{"formula": "CsRbLi4Cl6", "sg": "C2/m", "xc": "HSE06", "average distance between Rb and its 8 nearest neighbours [Å]": 3.463, "average distance between Cs and its 8 nearest neighbours [Å]": 3.494}
{"formula": "Pd5SnSe2", "sg": "#139", "case": "(001)-plane biaxial strain: -1.5%", "xc": "r2SCAN+D3(BJ)", "ε_⊥ (normal to the (001) plane) [%]": 1.896}
{"formula": "Sr2Cr2OTe2F2", "sg": "#139", "case": "pressure: 12 GPa", "xc": "HSE06", "calculated E_g [eV]": 0.00}
{"formula": "MgSnS2", "sg": "#186", "xc": "r2SCAN+rVV10+SOC", "formation energy [eV/atom]": -0.99}